1. ordered In0.5Al0.25Ga0.25As0.5Sb0.5 in Pm, no. 6: SG4 lowest optical phonon frequency at Γ (imaginary shown as negative) 37.73 1/cm
2. Ag4Cu in I4/mmm: PET-OMat-S (machine-learned potential) lowest optical phonon frequency at Γ (imaginary shown as negative) 64.39 1/cm
3. HfZrPd4 in F-43m: GGA-PBEsol lowest optical phonon frequency at Γ (imaginary shown as negative) -81.72 1/cm
4. intermetallic VPd7 in I4/mmm, no. 139, uniaxial strain ε = +2% along [110]: MEAM (force field) lowest optical phonon frequency at Γ (imaginary shown as negative) 100.8 1/cm
5. yttrium copper telluride (Y2CuTe) in R3m, no. 160: PET-OMat-S (machine-learned potential) lowest optical phonon frequency at Γ (imaginary shown as negative) 102.5 1/cm
6. BaSeBr in Immm, no. 71, constrained to the BaSeI lattice: GGA-PBEsol lowest optical phonon frequency at Γ (imaginary shown as negative) 30.56 1/cm, average electronic part of the relative permittivity 3.661, n_∞ (orientational average) 1.913
7. TiPtS2Se2 in P-3m1, at 6 GPa: rev-vdW-DF2 lowest optical phonon frequency at Γ (imaginary shown as negative) 56.30 1/cm
8. TiW3CN3 in Amm2, no. 38: GGA-PBEsol lowest optical phonon frequency at Γ (imaginary shown as negative) 164.5 1/cm, EPC constant λ 0.352, electron mean free path λ (300 K) 7.643 nm
9. MgPd2Cu in Fm-3m: EAM (force field) lowest optical phonon frequency at Γ (imaginary shown as negative) 131.4 1/cm
10. ordered Sc0.5Al0.5N in R-3m, no. 166, at 8 GPa: GGA-PBEsol lowest optical phonon frequency at Γ (imaginary shown as negative) 235.4 1/cm, average electronic part of the relative permittivity 8.036, n_∞ (orientational average) 2.835, birefringence (n_e − n_o) -0.024
11. Nb2AgC in P63/mmc: PET-OMat-S (machine-learned potential) lowest optical phonon frequency at Γ (imaginary shown as negative) 44.27 1/cm
12. hafnium niobium iridium oxide (Hf2NbIrO8) in Cmm2, no. 35: PET-OMAD-S (machine-learned potential) lowest optical phonon frequency at Γ (imaginary shown as negative) 50.88 1/cm